DFT results

Formula, Space group, Case, Theory, Remark, Result
InGaSeTe, -, sheet, r²SCAN+D3(BJ), doubtful, ionisation energy 5.12 eV
WTiC₂, "P-6m2, No. 187", -, RPBE, -, DOS near EF (about ±0.2 eV) 0.365 states/eV per atom; Fermi-surface average of vF 6.133 10⁵ m/s
ZrSeS₂, -, "vanadium replacing zirconium (next to 4 S and 4 Se) in a sheet, substituted fraction x = 1/8", GGA-PBEsol, -, total magnetization of the cell 1 μ_B; maximum site-projected spin moment 0.963 μ_B
In6TeSSe4, Cm, -, r²SCAN+D4, -, calculated band-gap energy 0.78 eV
InGaAs₂, "Pmn2₁, No. 31", "(100)-oriented surface, t_film = 12.4 Å", r²SCAN, -, conduction band minimum below the vacuum level 3.97 eV
Sc4AlN5, Immm, "(010) surface, 6.7 Å film", LAK, doubtful: it includes the strain energy of another functional's geometry, specific surface energy 1.19 J m-2
TiHfCN, "P4/mmm, No. 123", "(110)-oriented surface, t_film = 4.4 Å", WC, -, calculated band-gap energy 0.00 eV
Sr₂Hf₇O₁₆, "R-3, No. 148", "scandium replacing hafnium (6-fold site), substituted fraction x = 1/7", GGA-PBE, "doubtful: the moment doesn't fit the electron count, so bands are partly filled on this k-mesh", total magnetization of the cell 0.873 μ_B; maximum site-projected spin moment 0.083 μ_B